Computed values

r²SCAN run on ScTi3N4 (I4/mmm, no. 139) finished: transport spin polarization (negative if minority spins dominate) = 0.00 %, lowest plasma frequency ω_p along any direction = 4.00 eV, maximum directional plasma frequency ω_p,max = 6.91 eV, ρλ product = 9.0 10⁻¹⁶ Ω m², resistivity times electron mean free path along the axis where the product is smallest = 7.1 10⁻¹⁶ Ω m², ρ × λ (worst-case axis) = 18.7 10⁻¹⁶ Ω m²
r²SCAN run on Nb4W2Mo3(11-21) (P-3m1, no. 164) finished: specific surface energy = 3.17 J m-2
Boltzmann equation in r²SCAN+U run on double perovskite Ca2NiWO6 finished: wave-like tunneling fraction of the lattice thermal conductivity at 300 K from the Boltzmann transport equation with r2SCAN+U = 9.37 %, average phonon linewidth-to-frequency ratio at 300 K from the Boltzmann transport equation with r2SCAN+U = 2.10 %
r²SCAN run on Ti9O2N4 (P-3c1, no. 165) finished: V/N = 11.1 A^3/atom
r²SCAN run on Ba3Ag3Cd8(010) (Immm, no. 71) (remark: perhaps lowered by a distortion) finished: specific surface energy = 0.60 J m-2
rev-vdW-DF2 run on 1T-PtS2 finished: density = 7.86 g/cm^3, energy relative to the most stable decomposition products = -103 meV/atom; vs observed: density 7.85 g/cm³ (hexagonal, 298 K)
Boltzmann equation in r²SCAN, with Po's mass set to 127.6 run on zinc-blende BePo, temperature: 300, grain: 20, mass of: Po, mass: 127.6 finished: mean phonon thermal conductivity κ_ph for 20 nm grains at 300 K from the Boltzmann transport equation with r2SCAN force constants and an altered mass for one atomic species = 7.81 W/mK
HSE06 run on Ba2BiInSe5 (Cmc2_1, no. 36) finished: calculated bandgap = 1.78 eV; vs observed: band gap 1.4 eV